Computed values

Ethanethiol adsorbed on clean (100) surface of TiN (1.16 nm² periodic slab model) was studied in r²SCAN+rVV10, where its dipole moment change per cell upon adsorption (positive end outward = positive) equals 0.27 e Å, its work function change ΔΦ on adsorption equals -0.44 eV, its ZPE correction to E_ads equals 0.03 eV and its adsorption entropy ΔS_ads at 250 °C and 1 bar, harmonic approximation equals -157 J/(mol K).